First-principles data

Crystal & Symmetry & Functional & Result \\
\hline
HfTiSi2 & P2_1/m & PBE & lattice constant a 5.143 Å; lattice constant b 3.715 Å; lattice constant c 6.750 Å \\
Co2NiFe & P4/mmm & EAM (force field) & transverse speed of sound in a polycrystal 2.571 km/s; elastic Debye temperature 384.1 K \\